Computed values

[SevenNet-l3i5 (machine-learned potential)] columbite-type tin dioxide, +1.2% [001] uniaxial strain: energy relative to the unstrained cell = 1.127 meV/atom, uniaxial stress, positive in tension = 2.437 GPa
[rMS-RPBEl] Au₃GaSbBi in P2₁/m: density of states within about 0.4 eV of the Fermi level = 0.362 states/eV per atom
[r2SCAN] Cr4CoNiB4 in Pmmm, +2% biaxial strain in the (100) plane, other dimensions held: density of states within about 0.2 eV of the Fermi level = 0.667 states/eV per atom, energy relative to the unstrained cell = 13.94 meV/atom, mean in-plane stress, positive in tension = 12.33 GPa
[PET-OMat-S (machine-learned potential)] CuAu₂Ta in P4/mmm: shear modulus (Hill average) = 46.14 GPa, Young's modulus (Hill average) = 125.8 GPa, elastic constant C11 = 200.1 GPa, elastic constant C12 = 124.7 GPa, elastic constant C13 = 140.3 GPa, elastic constant C33 = 176.0 GPa
[PBEsol] GaZnAu₄Ce in P4/nmm: magnetic moment = 0.07 μB/atom
[EV93] L-Mg₂NF: computed band gap = 2.78 eV
[SevenNet-l3i5 (machine-learned potential)] TiPdAu in I4mm: bulk modulus = 153 GPa
[DSH] AuAgK₂S₂ in C2/m: computed band gap = 3.84 eV
[rev-vdW-DF2] Ge₃NO₄F₃ in R3: formation energy = -1.30 eV/atom
[PBEsol] Al₃Co₂Nb₃ in P6̄2m: transverse speed of sound in a polycrystal = 3.421 km/s, elastic Debye temperature = 461.1 K
[r2SCAN] RuIr₅Ta₂Ge₄ in I4/mmm, +0.8% (001) biaxial strain: density of states within about 0.4 eV of the Fermi level = 0.448 states/eV per atom, energy relative to the unstrained cell = 2.652 meV/atom, mean in-plane stress, positive in tension = 3.501 GPa
[GW (G₀W₀@HSE06)] Sn₂Be₂P₃As in C2: computed smallest direct gap = 1.764 eV
[HSE06] Li₃RbS₂ in C2/m, +0.75% (100) biaxial strain: volume = 20.9 Å³/atom
[HSE06] Fe₅Co₃ in Pmm2: formation energy = -0.06 eV/atom
[PBEsol] Ga₃Ra₂BaSi₃H₃ in R3: hole mass (harmonic mean over directions) = 0.462 m_e, shear modulus (Hill average) = 39.44 GPa, Young's modulus (Hill average) = 94.14 GPa, elastic constant C11 = 123.6 GPa, elastic constant C12 = 23.45 GPa
[r2SCAN] Al₄Pd₂Sc₃ in P6̄, constrained to the Sc₃Pd₂In₄ lattice: mean distance to the nearest neighbour = 2.760 Å, mean distance from the Al site to its first shell of neighbours = 2.891 Å
[optPBE-vdW] BeKP in P6₃/mmc: volume = 21.0 Å³/atom
[TASK] Mg2LuTaO6 in R3: computed band gap = 5.52 eV
[r2SCAN] rubidium orthosilicate in P1̄, -2% [100] uniaxial strain: longest distance from Rb to its first shell of neighbours = 3.055 Å, mean transverse strain = 0.584 %
[HISS] PbHfMg₂ in P4/mmm: volume = 21.6 Å³/atom
[Stillinger-Weber (force field)] Hg6SSeTe4 in P3m1: shear modulus (Hill average) = 15.93 GPa, Young's modulus (Hill average) = 42.95 GPa, elastic constant C11 = 69.69 GPa, elastic constant C12 = 37.90 GPa, elastic constant C13 = 33.89 GPa, elastic constant C33 = 73.03 GPa
[rVV10] VMnSe₃ in P2₁/m: lattice constant a = 6.857 Å, lattice constant b = 3.453 Å, lattice constant c = 9.152 Å, density = 5.626 g/cm³, mean distance to the nearest neighbour = 2.483 Å, β of the conventional cell = 111.0 °
[PBEsol] MgHgTe2 in Pmn21, -0.75% uniaxial strain along [010]: electron effective mass = 0.07 m_e
[PBEsol] HgRb₂Se₂ in C2/m: formation energy = -0.81 eV/atom